Calculated properties

interstitial H near the interface of orthorhombic Hf0.5Zr0.5O2(100) on amorphous SiO2, 4.1 Å into the orthorhombic Hf0.5Zr0.5O2 from interface 1, bonded to 1 O at charge +1, bonded to 1 Hf + 1 Zr at charge -1 | HSE (remark: one site in one model; the H stays a proton, with its electrons on the stack's own atoms; this method missed its lab check) | isotropic HFCC (91Zr) of the atom with the largest spin population, charge state 0 52.5 MHz